Calculated properties

Compound	Case	Method	Remark	Bond length d(Al-F) [Å]	Length of the shortest aluminum–oxygen bond [Å]	max. Al-O bond distance [Å]
amorphous Al2O3 with 7.2 F atoms/nm²	surface Al atom (bonded to F and 3 O; 1.6 Å below the adsorbate-free surface's top heavy atom) beside intact adsorbed AlCl3, adsorbate coverage of 0.90 per nm²	r2SCAN+rVV10	one small patch, and a learned potential made the glass; the surface is metastable, as it has a lower form; a bond of the surface opens	1.65	1.76	1.86